Relaxed structures from a DFT study of an O vacancy near the interface of monoclinic ZrO2(001) on amorphous SiO2

They can include metastable forms and reference structures, such as a clean host or a free molecule. Learned potentials proposed many of the starting structures, and made any amorphous part.

A periodic cell (O177Si39Zr50), relaxed in r2SCAN:
266
Lattice="11.5549 0 0 0.1303 11.6515 0 0 0 26.6745" pbc="T T T"
O 0.555 4.104 0.023
O 2.889 8.693 0.014
O 3.49 11.404 0.042
O 10.6 1.827 0.075
O 1.168 6.796 0.145
O 8.026 8.907 0.084
O 6.221 4.189 0.292
O 0.603 9.373 0.428
O 2.806 2.284 0.476
O 9.756 5.34 0.521
O 7.517 0.262 0.586
O 5.477 7.078 0.745
Zr 5.743 11.482 0.652
Zr 10.094 9.074 0.949
Zr 3.547 6.823 0.953
Zr 0.807 2.242 1.216
Zr 7.839 4.516 1.22
Zr 9.199 0.782 1.375
Zr 4.778 3.207 1.372
Zr 2.43 10.161 1.5
Zr 0.154 5.629 1.561
Zr 6.879 8.035 1.649
O 3.67 4.921 1.748
O 1.214 0.308 1.761
O 8.395 2.705 1.802
O 5.938 9.809 1.882
O 10.758 7.421 2.006
O 5.515 1.455 2.35
O 10.207 10.776 2.377
O 0.924 3.808 2.533
O 7.81 6.207 2.452
O 3.318 8.442 2.535
O 10.918 1.749 2.743
O 8.701 8.72 2.718
O 6.36 4.035 2.828
O 1.746 6.323 2.788
O 3.9 11.045 2.758
O 3.553 2.86 3.218
O 10.417 5.156 3.222
O 1.244 9.8 3.232
O 8.191 0.551 3.268
O 5.927 7.633 3.483
Zr 7.213 2.309 3.703
Zr 2.657 4.647 3.71
Zr 9.588 7.027 3.721
Zr 4.888 9.43 3.746
Zr 0.358 11.648 3.661
Zr 4.01 1.055 4.016
Zr 1.793 8.006 4.117
Zr 8.746 10.385 4.087
Zr 10.953 3.383 4.156
Zr 6.381 5.733 4.171
O 1.961 0.766 4.425
O 8.941 3.039 4.533
O 4.374 5.407 4.495
O 6.724 10.091 4.478
O 11.337 7.589 4.591
O 5.903 1.327 5.039
O 10.629 10.642 5.046
O 1.313 3.665 5.11
O 8.286 5.978 5.13
O 3.669 8.319 5.154
O 11.257 1.477 5.367
O 6.675 3.805 5.415
O 2.098 6.12 5.427
O 9.049 8.448 5.399
O 4.429 10.808 5.36
O 3.62 2.082 5.908
O 1.374 9.077 5.909
O 8.351 11.421 5.928
O 10.581 4.439 5.972
O 6.008 6.662 6.066
Zr 1.611 1.745 6.322
Zr 6.343 11.047 6.325
Zr 8.554 4.085 6.388
Zr 3.966 6.404 6.407
Zr 10.951 8.684 6.379
Zr 9.982 0.419 6.729
Zr 5.357 2.768 6.732
Zr 0.78 5.105 6.806
Zr 7.768 7.403 6.813
Zr 3.134 9.732 6.758
O 6.802 9.205 7.146
O 2.185 11.547 7.088
O 9.079 2.269 7.194
O 4.423 4.577 7.183
O 11.436 6.921 7.287
O 6.25 1.065 7.684
O 1.655 3.391 7.74
O 10.962 10.37 7.672
O 8.642 5.706 7.814
O 4.032 8.031 7.789
O 0.114 1.289 8.007
O 7.089 3.648 8.045
O 4.835 10.599 7.97
O 2.477 5.961 8.078
O 9.442 8.253 8.084
O 8.87 0.079 8.547
O 1.997 9.363 8.522
O 4.287 2.445 8.567
O 11.223 4.743 8.666
O 6.706 7.086 8.727
Zr 1.104 11.203 8.942
Zr 7.987 1.895 8.968
Zr 3.349 4.246 9.027
Zr 5.718 8.884 8.996
Zr 10.321 6.578 9.14
Zr 4.736 0.607 9.321
Zr 0.152 2.924 9.424
Zr 9.45 9.921 9.398
Zr 7.163 5.253 9.485
Zr 2.512 7.623 9.491
O 2.731 0.225 9.738
O 7.458 9.591 9.8
O 5.148 4.92 9.926
O 9.718 2.432 9.977
O 0.539 7.157 9.993
O 6.628 0.856 10.302
O 11.331 10.221 10.261
O 2.024 3.207 10.352
O 4.443 7.808 10.435
O 9.026 5.441 10.491
O 0.473 0.999 10.631
O 7.405 3.326 10.602
O 5.19 10.317 10.576
O 2.862 5.646 10.685
O 9.775 7.99 10.803
O 4.342 1.644 11.118
O 2.118 8.956 11.145
O 9.022 11.078 11.186
O 11.334 3.923 11.328
Zr 2.331 1.22 11.61
O 6.757 6.189 11.608
Zr 9.288 3.678 11.697
Zr 4.752 5.971 11.698
Zr 7.117 10.553 11.684
Zr 6.168 2.229 11.848
Zr 0.113 8.355 11.785
Zr 10.68 0.012 11.915
Zr 3.867 9.56 11.957
Zr 1.564 4.647 12.089
O 3.039 11.248 12.443
Zr 8.489 7.106 12.48
O 7.61 8.848 12.471
O 5.022 3.871 12.57
O 1.49 6.974 12.633
O 11.028 9.938 12.781
O 9.68 1.68 12.937
O 2.55 2.924 12.926
O 7.244 0.71 12.966
O 7.646 3.125 13.129
O 4.031 7.801 13.069
O 9.476 4.956 13.248
O 5.503 10.626 13.159
O 0.649 0.619 13.275
O 3.318 5.467 13.332
O 10.581 7.127 13.254
Si 4.012 3.111 13.619
Si 2.747 6.957 13.648
O 4.75 1.592 13.684
Si 8.268 1.754 13.747
O 0.51 4.856 13.729
Si 10.716 5.662 14.051
Si 5.032 0.053 14.319
O 1.571 9.863 14.334
O 8.187 7.003 14.478
Si 0.81 11.332 14.581
O 3.926 3.579 15.118
O 2.336 7.448 15.139
O 3.948 11.064 15.138
O 10.895 11.041 15.256
O 8.171 1.742 15.372
O 6.108 0.3 15.488
Si 1.62 8.828 15.603
O 10.65 5.559 15.674
O 1.541 0.364 15.794
O 9.056 9.159 15.751
Si 8.317 7.705 15.912
O 11.632 8.623 16.022
Si 10.478 9.77 16.189
Si 6.864 1.435 16.339
Si 2.928 11.16 16.372
O 6.841 7.883 16.526
O 5.96 2.784 16.582
Si 4.548 3.619 16.594
O 2.453 9.639 16.747
O 4.615 5.197 16.935
O 9.098 6.902 17.113
Si 10.397 5.949 17.228
O 3.444 2.935 17.546
O 3.443 0.27 17.63
O 10.445 10.202 17.736
O 7.219 0.787 17.78
O 4.626 7.786 17.75
O 0.101 6.746 17.885
Si 6.143 8.379 17.88
O 6.395 9.968 17.946
Si 4.173 6.257 18.087
O 10.177 4.701 18.288
Si 3.069 1.641 18.42
O 2.603 6.259 18.416
O 1.498 1.619 18.762
Si 7.094 11.166 18.785
Si 1.155 6.49 19.087
O 6.711 7.769 19.288
Si 10.158 10.62 19.261
O 5.016 5.745 19.368
O 8.541 10.777 19.431
O 10.813 0.346 19.554
O 4.006 1.716 19.718
Si 10.822 4.367 19.771
Si 0.385 1.434 19.928
O 0.679 5.157 19.872
O 6.005 11.468 19.944
O 11.124 2.814 20.051
Si 6.208 6.496 20.149
O 1.157 7.704 20.152
O 10.777 9.512 20.292
O 7.448 5.501 20.38
O 1.822 10.181 20.603
Si 4.854 0.79 20.727
Si 0.669 9.042 20.919
O 9.857 4.842 20.988
O 1.203 1 21.282
O 5.856 1.755 21.537
O 3.713 0.003 21.609
Si 8.388 5.02 21.605
O 5.559 6.881 21.595
Si 2.239 11.344 21.679
O 5.28 4.248 22.045
O 7.793 3.6 22.182
Si 6.283 3.028 22.409
Si 5.099 5.743 22.653
O 8.363 6.185 22.76
O 1.766 10.731 23.132
O 3.595 5.863 23.169
Si 0.754 9.415 23.333
O 6.09 2.495 23.935
O 10.859 9.866 23.913
O 6.062 5.863 23.951
Si 7.467 6.624 24.059
O 7.217 8.198 24.299
O 10.243 0.669 24.353
O 11.347 2.975 24.45
O 1.714 4.703 24.378
O 1.31 8.442 24.538
O 8.377 10.467 24.512
O 3.564 1.433 24.614
Si 3.23 5.181 24.603
O 10.79 5.498 24.787
Si 9.914 10.822 24.802
Si 4.835 2.438 24.933
O 4.157 3.896 24.972
Si 0.339 4.362 25.09
Si 11.203 1.591 25.231
Si 7.374 9.468 25.317
O 8.225 6.044 25.379
O 1.148 1.046 25.683
O 6.037 10.255 25.74
O 3.459 6.216 25.769
Si 9.782 6.234 25.815
Si 2.779 1.08 25.995
O 10.221 7.752 26.026
Si 1.388 8.273 26.155
O 5.27 1.843 26.394
O 10.071 10.82 26.423

A periodic cell (O177Si39Zr50, charge +1, net moment 1 μB), relaxed in r2SCAN:
266
Lattice="11.5549 0 0 0.1303 11.6515 0 0 0 26.6745" pbc="T T T"
O 0.547 4.101 0.044
O 3.491 11.397 0.045
O 10.62 1.815 0.086
O 2.895 8.685 0.054
O 8.028 8.906 0.088
O 1.163 6.773 0.162
O 6.227 4.186 0.297
O 2.787 2.28 0.463
O 9.753 5.352 0.528
O 0.599 9.376 0.455
O 7.525 0.259 0.588
O 5.499 7.064 0.746
Zr 5.747 11.487 0.676
Zr 3.579 6.812 0.982
Zr 10.084 9.069 0.973
Zr 0.811 2.243 1.242
Zr 7.841 4.517 1.232
Zr 9.197 0.79 1.398
Zr 4.788 3.205 1.383
Zr 2.446 10.171 1.536
Zr 0.145 5.615 1.59
Zr 6.884 8.034 1.668
O 1.222 0.309 1.772
O 8.402 2.707 1.811
O 3.677 4.914 1.758
O 5.941 9.805 1.89
O 10.752 7.417 2.009
O 5.519 1.449 2.353
O 10.207 10.771 2.378
O 7.811 6.203 2.466
O 0.921 3.801 2.554
O 3.326 8.433 2.555
O 8.701 8.717 2.725
O 10.917 1.741 2.756
O 6.358 4.028 2.833
O 1.745 6.312 2.801
O 3.911 11.043 2.766
O 3.548 2.851 3.217
O 10.411 5.15 3.232
O 1.252 9.799 3.246
O 8.191 0.55 3.276
O 5.925 7.626 3.489
Zr 7.214 2.308 3.719
Zr 2.658 4.641 3.728
Zr 9.585 7.023 3.738
Zr 0.359 11.644 3.677
Zr 4.893 9.423 3.765
Zr 4.01 1.056 4.032
Zr 1.798 7.997 4.134
Zr 8.745 10.383 4.101
Zr 10.951 3.375 4.177
Zr 6.382 5.725 4.185
O 1.963 0.759 4.434
O 8.941 3.033 4.543
O 4.375 5.399 4.503
O 6.727 10.083 4.487
O 11.338 7.584 4.594
O 5.904 1.326 5.046
O 1.316 3.662 5.123
O 8.288 5.975 5.139
O 10.63 10.639 5.052
O 3.674 8.314 5.169
O 11.26 1.473 5.373
O 6.676 3.803 5.42
O 2.101 6.117 5.436
O 9.05 8.446 5.403
O 4.432 10.805 5.369
O 3.62 2.082 5.911
O 1.375 9.071 5.916
O 8.35 11.418 5.933
O 10.58 4.434 5.981
O 6.008 6.658 6.072
Zr 1.612 1.74 6.335
Zr 6.344 11.041 6.338
Zr 8.553 4.081 6.401
Zr 3.967 6.398 6.421
Zr 10.953 8.679 6.387
Zr 9.982 0.415 6.738
Zr 5.358 2.765 6.743
Zr 0.782 5.101 6.818
Zr 7.768 7.4 6.823
Zr 3.136 9.726 6.77
O 2.189 11.542 7.096
O 9.078 2.264 7.2
O 4.425 4.573 7.193
O 6.802 9.201 7.153
O 11.437 6.916 7.291
O 6.249 1.059 7.69
O 1.654 3.384 7.75
O 10.961 10.364 7.675
O 8.639 5.7 7.82
O 4.031 8.024 7.8
O 0.114 1.282 8.008
O 7.085 3.641 8.048
O 4.835 10.592 7.978
O 2.476 5.953 8.087
O 9.441 8.246 8.087
O 8.867 0.071 8.55
O 1.994 9.355 8.527
O 4.284 2.436 8.572
O 11.221 4.737 8.669
O 6.703 7.08 8.73
Zr 1.104 11.195 8.945
Zr 7.983 1.887 8.972
Zr 3.348 4.238 9.036
Zr 5.715 8.877 9.005
Zr 10.319 6.569 9.143
Zr 4.734 0.6 9.329
Zr 0.152 2.917 9.427
Zr 9.446 9.914 9.399
Zr 7.157 5.248 9.49
Zr 2.51 7.616 9.498
O 2.731 0.212 9.747
O 7.456 9.582 9.806
O 5.143 4.912 9.934
O 9.717 2.423 9.975
O 0.537 7.149 9.998
O 6.627 0.849 10.307
O 11.327 10.211 10.261
O 2.022 3.199 10.36
O 4.44 7.801 10.445
O 9.02 5.437 10.49
O 0.471 0.99 10.624
O 7.403 3.318 10.603
O 5.19 10.311 10.584
O 2.858 5.64 10.696
O 9.771 7.982 10.807
O 4.341 1.64 11.125
O 2.114 8.952 11.15
O 9.021 11.067 11.19
O 11.331 3.919 11.328
Zr 2.327 1.212 11.611
O 6.752 6.183 11.605
Zr 9.285 3.667 11.689
Zr 4.746 5.967 11.707
Zr 7.115 10.543 11.69
Zr 6.167 2.223 11.849
Zr 0.111 8.348 11.784
Zr 10.679 0.004 11.905
Zr 3.864 9.555 11.961
Zr 1.561 4.64 12.094
Zr 8.485 7.094 12.465
O 7.607 8.838 12.474
O 3.048 11.246 12.454
O 5.021 3.866 12.577
O 1.482 6.972 12.642
O 11.046 9.938 12.782
O 9.685 1.672 12.927
O 2.547 2.917 12.928
O 7.245 0.698 12.967
O 7.649 3.113 13.131
O 4.024 7.8 13.081
O 9.459 4.96 13.226
O 5.5 10.61 13.171
O 0.664 0.636 13.253
O 3.31 5.465 13.346
O 10.574 7.128 13.263
Si 4.01 3.101 13.616
O 4.753 1.585 13.691
Si 8.275 1.74 13.737
O 0.499 4.851 13.732
Si 2.739 6.956 13.655
Si 10.7 5.652 14.033
Si 5.03 0.044 14.32
O 1.579 9.882 14.337
O 8.174 6.99 14.473
Si 0.817 11.353 14.558
O 3.914 3.563 15.119
O 2.321 7.461 15.146
O 3.948 11.072 15.16
O 10.884 11.072 15.203
O 8.192 1.72 15.365
O 6.117 0.282 15.485
Si 1.609 8.845 15.599
O 10.596 5.514 15.656
O 9.034 9.178 15.702
O 1.528 0.38 15.792
Si 8.309 7.717 15.886
O 11.614 8.656 16.017
Si 10.453 9.8 16.118
Si 6.879 1.423 16.316
Si 2.911 11.175 16.374
O 6.842 7.891 16.526
O 5.98 2.773 16.557
Si 4.579 3.614 16.57
O 2.425 9.657 16.763
O 4.692 5.192 16.898
O 9.117 6.948 17.101
Si 10.372 5.941 17.192
O 3.411 0.285 17.646
O 3.479 2.962 17.556
O 4.622 7.777 17.742
O 10.399 10.28 17.66
O 7.225 0.789 17.77
O 0.128 6.703 17.802
Si 6.138 8.379 17.875
O 6.377 9.971 17.945
Si 4.215 6.23 18.047
O 10.146 4.727 18.294
O 2.633 6.167 18.339
Si 3.07 1.674 18.414
O 1.493 1.68 18.759
Si 7.069 11.178 18.766
Si 1.188 6.411 18.972
Si 10.115 10.69 19.171
O 6.698 7.777 19.289
O 5.025 5.736 19.355
O 8.522 10.797 19.429
O 10.816 0.366 19.529
O 3.98 1.734 19.735
Si 10.794 4.392 19.77
Si 0.371 1.476 19.903
O 0.668 5.168 19.853
O 5.989 11.486 19.93
O 1.241 7.705 19.99
O 11.096 2.836 20.056
Si 6.2 6.5 20.149
O 10.799 9.521 20.146
O 7.447 5.517 20.388
Si 0.721 9.079 20.558
O 1.874 10.19 20.56
Si 4.866 0.824 20.719
O 9.857 4.874 21
O 1.181 0.987 21.257
O 5.868 1.772 21.532
O 3.72 0.016 21.604
Si 8.383 5.043 21.619
O 5.535 6.883 21.588
Si 2.262 11.382 21.639
O 5.27 4.253 22.048
O 7.791 3.622 22.195
Si 6.283 3.044 22.421
Si 5.091 5.748 22.66
O 8.364 6.213 22.764
O 1.791 10.709 23.077
O 3.591 5.873 23.187
Si 0.795 9.524 23.547
O 6.083 2.495 23.937
O 6.067 5.861 23.946
O 10.855 9.905 23.897
Si 7.464 6.634 24.069
O 7.198 8.206 24.304
O 10.234 0.682 24.357
O 1.714 4.717 24.399
O 11.367 2.971 24.463
O 8.365 10.458 24.502
O 3.563 1.428 24.614
Si 3.232 5.188 24.626
O 1.351 8.469 24.599
O 10.791 5.495 24.796
Si 9.875 10.856 24.824
Si 4.831 2.437 24.942
O 4.156 3.898 24.979
Si 0.341 4.363 25.112
Si 11.214 1.588 25.244
Si 7.36 9.466 25.331
O 8.231 6.06 25.381
O 1.151 0.986 25.64
O 6.032 10.262 25.75
O 3.461 6.227 25.786
Si 9.788 6.245 25.823
Si 2.775 1.069 25.997
O 10.238 7.765 26.016
Si 1.394 8.255 26.242
O 5.265 1.842 26.401
O 10.077 10.814 26.421

A periodic cell (O177Si39Zr50, charge +2), relaxed in r2SCAN:
266
Lattice="11.5549 0 0 0.1303 11.6515 0 0 0 26.6745" pbc="T T T"
O 10.887 1.596 0.13
O 0.499 4.124 0.132
O 1.123 6.817 0.121
O 7.994 8.866 0.095
O 2.881 8.646 0.186
O 6.363 4.141 0.27
O 7.464 0.304 0.642
O 9.757 5.393 0.562
O 0.571 9.417 0.6
O 5.46 7.035 0.824
Zr 5.706 11.469 0.76
Zr 3.536 6.783 1.026
Zr 10.053 9.055 0.985
Zr 7.947 4.52 1.268
Zr 9.208 0.764 1.412
Zr 0.904 2.256 1.385
Zr 4.975 3.273 1.434
Zr 0.138 5.649 1.611
Zr 2.449 10.154 1.637
Zr 6.879 7.998 1.694
O 8.5 2.702 1.806
O 3.73 4.853 1.777
O 1.308 0.324 1.881
O 5.983 9.787 1.933
O 10.752 7.434 2.034
O 5.577 1.501 2.417
O 10.218 10.759 2.389
O 7.816 6.199 2.499
O 0.889 3.878 2.622
O 3.355 8.448 2.644
O 8.699 8.714 2.735
O 4.003 11.077 2.709
O 10.926 1.735 2.792
O 6.419 4.012 2.842
O 1.829 6.311 2.767
O 3.331 2.707 2.988
O 10.374 5.157 3.235
O 8.216 0.539 3.284
O 1.272 9.794 3.325
O 5.945 7.62 3.541
Zr 2.663 4.595 3.722
Zr 0.365 11.643 3.728
Zr 7.24 2.273 3.766
Zr 9.589 7.028 3.767
Zr 4.92 9.416 3.8
Zr 4.003 1.07 4.028
Zr 8.759 10.367 4.127
Zr 10.946 3.391 4.205
Zr 6.395 5.723 4.225
Zr 1.83 7.979 4.186
O 1.985 0.703 4.495
O 4.39 5.313 4.514
O 6.749 10.08 4.516
O 8.952 3.024 4.57
O 11.356 7.565 4.611
O 5.902 1.323 5.064
O 1.32 3.652 5.14
O 10.633 10.631 5.078
O 8.293 5.975 5.166
O 3.704 8.3 5.219
O 11.279 1.468 5.394
O 6.69 3.794 5.435
O 2.118 6.103 5.435
O 9.06 8.445 5.415
O 4.437 10.809 5.368
O 3.62 2.179 5.829
O 8.355 11.433 5.939
O 10.584 4.442 5.994
O 1.393 9.053 5.951
O 6.008 6.641 6.09
Zr 1.625 1.736 6.352
Zr 8.559 4.077 6.431
Zr 3.971 6.384 6.447
Zr 10.966 8.667 6.408
Zr 6.354 11.038 6.358
Zr 9.99 0.411 6.76
Zr 5.36 2.767 6.759
Zr 0.791 5.093 6.837
Zr 7.773 7.396 6.846
Zr 3.153 9.72 6.802
O 2.232 11.553 7.128
O 9.087 2.261 7.215
O 4.451 4.574 7.232
O 6.808 9.194 7.166
O 11.447 6.907 7.306
O 6.248 1.058 7.701
O 10.971 10.356 7.686
O 1.66 3.378 7.765
O 8.639 5.694 7.833
O 4.037 8.005 7.83
O 0.124 1.273 8.012
O 4.846 10.58 7.99
O 7.084 3.631 8.062
O 2.481 5.938 8.101
O 9.447 8.234 8.094
O 4.248 2.406 8.548
O 2.009 9.35 8.546
O 8.867 0.06 8.556
O 11.222 4.725 8.673
O 6.704 7.072 8.741
Zr 7.984 1.877 8.983
Zr 5.72 8.866 9.027
Zr 1.113 11.19 8.958
Zr 3.352 4.227 9.06
Zr 10.319 6.553 9.154
Zr 4.734 0.591 9.345
Zr 0.159 2.909 9.437
Zr 9.449 9.904 9.408
Zr 7.148 5.241 9.509
Zr 2.516 7.607 9.521
O 2.741 0.19 9.775
O 7.462 9.571 9.814
O 9.723 2.412 9.971
O 5.139 4.891 9.963
O 0.541 7.133 10.004
O 6.628 0.84 10.316
O 11.331 10.2 10.259
O 2.025 3.191 10.378
O 9.015 5.422 10.484
O 4.445 7.791 10.474
O 0.476 0.98 10.615
O 7.407 3.304 10.613
O 5.196 10.302 10.597
O 2.858 5.632 10.723
O 9.771 7.963 10.815
O 4.346 1.654 11.125
O 2.114 8.936 11.166
O 9.031 11.049 11.198
O 11.334 3.913 11.334
Zr 2.329 1.212 11.62
O 6.745 6.174 11.608
Zr 9.286 3.645 11.684
Zr 4.737 5.96 11.736
Zr 7.117 10.531 11.701
Zr 0.11 8.322 11.787
Zr 6.173 2.215 11.861
Zr 10.821 11.637 11.897
Zr 3.864 9.55 11.976
Zr 1.557 4.634 12.124
Zr 8.476 7.08 12.463
O 7.602 8.827 12.478
O 3.07 11.249 12.469
O 5.028 3.867 12.594
O 1.469 6.957 12.66
O 11.091 9.925 12.772
O 9.701 1.663 12.899
O 2.557 2.919 12.948
O 7.255 0.677 12.962
O 7.661 3.089 13.145
O 4.001 7.814 13.122
O 0.714 0.679 13.209
O 9.425 4.976 13.184
O 5.499 10.59 13.191
O 10.562 7.128 13.293
O 3.297 5.478 13.39
Si 4.022 3.091 13.628
O 4.762 1.573 13.699
Si 8.299 1.71 13.724
O 0.469 4.842 13.749
Si 2.714 6.97 13.689
Si 10.659 5.632 14.024
Si 5.029 0.03 14.331
O 1.585 9.936 14.362
O 8.151 6.991 14.471
Si 0.84 11.418 14.524
O 10.857 11.17 15.039
O 3.951 3.562 15.129
O 2.249 7.513 15.166
O 3.938 11.087 15.19
O 8.246 1.651 15.35
O 6.131 0.249 15.485
O 10.458 5.413 15.628
Si 1.562 8.909 15.623
O 8.995 9.245 15.576
O 1.509 0.423 15.799
Si 8.319 7.769 15.85
Si 10.376 9.945 15.987
O 11.564 8.82 16.081
Si 6.928 1.381 16.294
Si 2.895 11.223 16.391
O 6.063 2.75 16.513
Si 4.686 3.615 16.545
O 6.878 7.903 16.557
O 2.37 9.713 16.822
O 4.877 5.187 16.865
Si 10.361 5.955 17.135
O 9.215 7.083 17.057
O 10.202 10.634 17.437
O 3.595 3.009 17.565
O 0.244 6.605 17.566
O 3.401 0.33 17.662
O 7.261 0.76 17.756
O 4.647 7.738 17.765
Si 6.166 8.349 17.915
Si 4.297 6.164 18.017
O 6.402 9.941 18.012
O 2.705 5.967 18.208
O 10.099 4.851 18.339
Si 3.124 1.744 18.415
O 1.536 1.808 18.716
Si 1.27 6.367 18.767
Si 7.091 11.18 18.78
Si 10.101 10.873 18.996
O 6.708 7.721 19.326
O 10.825 0.504 19.443
O 5.032 5.685 19.37
O 1.476 7.829 19.54
O 8.558 10.838 19.457
O 4.017 1.782 19.749
O 10.979 9.595 19.669
Si 0.398 1.599 19.84
Si 10.776 4.52 19.8
Si 0.954 9.269 19.766
O 0.622 5.369 19.85
O 6.019 11.528 19.93
O 11.158 2.97 20.033
Si 6.193 6.449 20.189
O 1.99 10.324 20.271
O 7.429 5.46 20.451
Si 4.899 0.857 20.726
O 9.845 4.894 21.069
O 1.192 1.038 21.172
Si 2.279 11.424 21.499
O 3.733 0.03 21.557
O 5.894 1.755 21.598
O 5.508 6.831 21.619
Si 8.363 5.03 21.698
O 5.237 4.205 22.105
O 7.774 3.621 22.315
Si 6.264 3.021 22.519
Si 5.059 5.706 22.7
O 8.324 6.22 22.822
O 1.749 10.642 22.812
O 3.562 5.854 23.228
O 10.864 10.203 23.94
O 6.005 2.456 24.029
O 6.032 5.796 23.994
Si 7.407 6.61 24.123
Si 0.892 10.326 24.13
O 1.615 4.845 24.443
O 7.069 8.171 24.353
O 9.917 0.842 24.486
O 3.578 1.181 24.469
O 8.252 10.409 24.489
O 0.078 2.799 24.551
Si 3.17 5.16 24.65
O 10.667 5.294 24.826
O 1.387 8.965 24.806
Si 9.703 10.931 24.847
Si 4.683 2.336 24.947
O 3.954 3.763 24.932
O 1.005 0.192 25.037
Si 11.21 1.43 25.23
Si 0.333 4.292 25.187
O 8.2 6.079 25.436
Si 7.273 9.428 25.368
Si 2.623 0.724 25.702
Si 9.778 6.226 25.815
O 5.977 10.256 25.83
O 3.492 6.124 25.857
O 10.255 7.744 25.995
Si 1.367 8.344 26.328
O 9.959 10.813 26.438
O 4.995 1.844 26.485
O 2.126 2.015 26.491
O 3.379 11.253 26.646
